Computed values

optB88-vdW run on Ge3C [P3m1] finished: formation energy = 0.58 eV per atom
DFT-r2SCAN run on CaCu2Zn2B [P4/mmm] finished: formation energy = -0.07 eV per atom